Computed values

crystal	system	method	remark	result
V_O in a-In-Ga-Zn-O (In:Ga:Zn = 2:3:1)	174-atom cell, configuration 4, Fermi energy at the conduction band edge, ½O2 reference	DD-PBE0	a learned potential made the glass; not checked against measurements; corrected for the glass's own relaxation	formation energy E^f[X^q] of the lowest-energy site, q = +2 3.32 eV
O-vacancy defect in low-density a-InGaZnO4 (5.53 g cm⁻³)	168-atom cell, configuration 3, Fermi energy at the conduction band edge, ½O2 reference	r2SCAN	a learned potential made the glass; not checked against measurements	formation energy E^f[X^q] of the lowest-energy site, q = +2 2.18 eV; formation energy E^f[X^q] of the lowest-energy site, q = 0 2.90 eV
hydrogen interstitial (H_i) in amorphous In-Ga oxide with In:Ga = 2:1	180-atom cell, configuration 1, Fermi energy at the conduction band edge, ½H2 reference	HISS	a learned potential made the glass; not checked against measurements	formation energy E^f[X^q] of the lowest-energy site, q = +1 -0.94 eV; E_form at the most stable site (q = -1, hydride only for q = -1) 0.69 eV; lowest formation energy over all sites for a hydroxyl next to two trapped electrons at charge -1 0.00 eV
V_O in a-In-Ga-Zn-O (In:Ga:Zn = 2:1:3)	162-atom cell, configuration 5, Fermi energy at the conduction band edge, ½O2 reference	HSE06	a learned potential made the glass; not checked against measurements	formation energy E^f[X^q] of the lowest-energy site, q = +2 1.75 eV; formation energy E^f[X^q] of the lowest-energy site, q = 0 2.33 eV
hydrogen interstitial (H_i) in amorphous In-Ga oxide with In:Ga = 1:1	180-atom cell, configuration 3, Fermi energy at the conduction band edge, ½H2 reference	HISS	a learned potential made the glass; not checked against measurements; includes a lasting rearrangement of the glass	lowest formation energy over all sites for a hydroxyl next to two trapped electrons at charge -1 0.23 eV
hydrogen interstitial (H_i) in amorphous Ga-Zn oxide with Ga:Zn = 1:5	150-atom cell, configuration 6, Fermi energy at the conduction band edge, ½H2 reference	r2SCAN	a learned potential made the glass; not checked against measurements; includes a lasting rearrangement of the glass	lowest formation energy over all sites for a hydroxyl next to two trapped electrons at charge -1 0.61 eV
amorphous Ga2O3 containing an H_i defect	sample-averaged, Fermi level at the conduction band minimum (n-type limit), ½H2 reference	HISS	a learned potential made the glass; not checked against measurements	formation energy E^f[X^q] of the lowest-energy site, q = +1 0.10 eV; E_form at the most stable site (q = -1, hydride only for q = -1) -0.31 eV
amorphous In2O3 containing an H_i defect	180-atom cell, configuration 4, Fermi energy at the conduction band edge, ½H2 reference	HSE06	a learned potential made the glass; not checked against measurements	formation energy E^f[X^q] of the lowest-energy site, q = +1 -1.73 eV; E_form at the most stable site (q = -1, hydride only for q = -1) 0.62 eV
interstitial H in amorphous In-Ga oxide (In:Ga = 1:5)	180-atom sample no. 4, Fermi level at the conduction band minimum, against ½H2	HISS	a learned potential made the glass; not checked against measurements	formation energy E^f[X^q] of the lowest-energy site, q = +1 -0.23 eV; E_form at the most stable site (q = -1, hydride only for q = -1) -0.44 eV
hydrogen interstitial (H_i) in amorphous In-Ga oxide with In:Ga = 1:2	180-atom cell, configuration 6, Fermi energy at the conduction band edge, ½H2 reference	HISS	a learned potential made the glass; not checked against measurements	formation energy E^f[X^q] of the lowest-energy site, q = +1 -0.41 eV; E_form at the most stable site (q = -1, hydride only for q = -1) 0.05 eV; lowest formation energy over all sites for a hydroxyl next to two trapped electrons at charge -1 -0.24 eV
V_O in a-In-Ga-Zn-O (In:Ga:Zn = 4:1:1)	174-atom cell, configuration 4, Fermi energy at the conduction band edge, ½O2 reference	HSE06	a learned potential made the glass; not checked against measurements	formation energy E^f[X^q] of the lowest-energy site, q = 0 2.50 eV
interstitial H in amorphous Ga-Zn oxide (Ga:Zn = 5:1)	174-atom sample no. 4, Fermi level at the conduction band minimum, against ½H2	HISS	a learned potential made the glass; not checked against measurements; includes a lasting rearrangement of the glass	lowest formation energy over all sites for a hydroxyl next to two trapped electrons at charge -1 0.17 eV
V_O in a-In-Zn-O (In:Zn = 5:1)	174-atom cell, configuration 7, Fermi energy at the conduction band edge, ½O2 reference	HSE06 (relaxed in HSE06)	a learned potential made the glass; not checked against measurements	formation energy E^f[X^q] of the lowest-energy site, q = 0 2.54 eV
V_O in a-In-Ga-Zn-O (In:Ga:Zn = 2:1:2)	161-atom cell, configuration 6, Fermi energy at the conduction band edge, ½O2 reference	HSE06	a learned potential made the glass; not checked against measurements	formation energy E^f[X^q] of the lowest-energy site, q = +2 1.68 eV; formation energy E^f[X^q] of the lowest-energy site, q = 0 2.46 eV
hydrogen interstitial (H_i) in amorphous Ga-Zn oxide with Ga:Zn = 1:1	162-atom cell, configuration 6, Fermi energy at the conduction band edge, ½H2 reference	HSE06 (relaxed in HSE06)	a learned potential made the glass; not checked against measurements	formation energy E^f[X^q] of the lowest-energy site, q = +1 -0.41 eV; E_form at the most stable site (q = -1, hydride only for q = -1) 0.41 eV
interstitial H in amorphous In-Ga-Zn oxide (In:Ga:Zn = 3:1:1)	168-atom sample no. 4, Fermi level at the conduction band minimum, against ½H2	HSE06	a learned potential made the glass; not checked against measurements	formation energy E^f[X^q] of the lowest-energy site, q = +1 -1.12 eV; E_form at the most stable site (q = -1, hydride only for q = -1) 0.97 eV
H interstitial in 1:3:6 (In:Ga:Zn) amorphous In-Ga-Zn oxide	154-atom cell, configuration 7, Fermi energy at the conduction band edge, ½H2 reference	HISS	a learned potential made the glass; not checked against measurements	formation energy E^f[X^q] of the lowest-energy site, q = +1 -0.23 eV; E_form at the most stable site (q = -1, hydride only for q = -1) -0.29 eV
V_O in a-Ga-Zn-O (Ga:Zn = 2:1)	168-atom cell, configuration 7, Fermi energy at the conduction band edge, ½O2 reference	DD-PBE0	a learned potential made the glass; not checked against measurements; corrected for the glass's own relaxation	formation energy E^f[X^q] of the lowest-energy site, q = +2 3.98 eV
V_O in a-In-Ga-Zn-O (In:Ga:Zn = 1:1:2)	162-atom cell, configuration 1, Fermi energy at the conduction band edge, ½O2 reference	HSE06 (relaxed in HSE06)	a learned potential made the glass; not checked against measurements; corrected for the glass's own relaxation	formation energy E^f[X^q] of the lowest-energy site, q = +2 2.42 eV
hydrogen interstitial (H_i) in amorphous In-Zn oxide with In:Zn = 1:2	156-atom cell, configuration 5, Fermi energy at the conduction band edge, ½H2 reference	HSE06	a learned potential made the glass; not checked against measurements; the trap may ionise in a larger cell; includes a lasting rearrangement of the glass	lowest formation energy over all sites for a hydroxyl next to two trapped electrons at charge -1 0.38 eV
V_O in a-In-Ga-Zn-O (In:Ga:Zn = 10:1:1)	177-atom cell, configuration 4, Fermi energy at the conduction band edge, ½O2 reference	HISS	a learned potential made the glass; not checked against measurements; the neutral vacancy may ionise in a larger cell	formation energy E^f[X^q] of the lowest-energy site, q = 0 2.93 eV
interstitial H in amorphous In-Ga-Zn oxide (In:Ga:Zn = 4:2:3)	168-atom sample no. 1, Fermi level at the conduction band minimum, against ½H2	r2SCAN	a learned potential made the glass; not checked against measurements; the trap may ionise in a larger cell	lowest formation energy over all sites for a hydroxyl next to two trapped electrons at charge -1 0.93 eV
V_O in a-In-Ga-Zn-O (In:Ga:Zn = 1:3:2)	168-atom cell, configuration 8, Fermi energy at the conduction band edge, ½O2 reference	r2SCAN	a learned potential made the glass; not checked against measurements	formation energy E^f[X^q] of the lowest-energy site, q = +2 2.50 eV; formation energy E^f[X^q] of the lowest-energy site, q = 0 3.05 eV
interstitial H in amorphous In-Ga-Zn oxide (In:Ga:Zn = 1:1:4)	156-atom sample no. 5, Fermi level at the conduction band minimum, against ½H2	HSE06 (relaxed in HSE06)	a learned potential made the glass; not checked against measurements	formation energy E^f[X^q] of the lowest-energy site, q = +1 -0.95 eV; E_form at the most stable site (q = -1, hydride only for q = -1) 0.60 eV
V_O in a-In-Ga-Zn-O (In:Ga:Zn = 1:2:1)	171-atom cell, configuration 3, Fermi energy at the conduction band edge, ½O2 reference	DD-PBE0	a learned potential made the glass; not checked against measurements; corrected for the glass's own relaxation	formation energy E^f[X^q] of the lowest-energy site, q = +2 3.46 eV
V_O in a-In-Ga-O (In:Ga = 3:1)	180-atom cell, configuration 8, Fermi energy at the conduction band edge, ½O2 reference	HISS	a learned potential made the glass; not checked against measurements	formation energy E^f[X^q] of the lowest-energy site, q = 0 2.70 eV
hydrogen interstitial (H_i) in amorphous In-Zn oxide with In:Zn = 2:1	168-atom cell, configuration 2, Fermi energy at the conduction band edge, ½H2 reference	DD-PBE0	a learned potential made the glass; not checked against measurements	formation energy E^f[X^q] of the lowest-energy site, q = +1 -1.39 eV; E_form at the most stable site (q = -1, hydride only for q = -1) 0.63 eV
V_O in a-In-Zn-O (In:Zn = 1:1)	162-atom cell, configuration 6, Fermi energy at the conduction band edge, ½O2 reference	DD-PBE0	a learned potential made the glass; not checked against measurements	formation energy E^f[X^q] of the lowest-energy site, q = +2 2.51 eV; formation energy E^f[X^q] of the lowest-energy site, q = 0 2.34 eV
H interstitial in 1:4:1 (In:Ga:Zn) amorphous In-Ga-Zn oxide	174-atom cell, configuration 6, Fermi energy at the conduction band edge, ½H2 reference	HSE06 (relaxed in HSE06)	a learned potential made the glass; not checked against measurements; includes a lasting rearrangement of the glass	lowest formation energy over all sites for a hydroxyl next to two trapped electrons at charge -1 -0.55 eV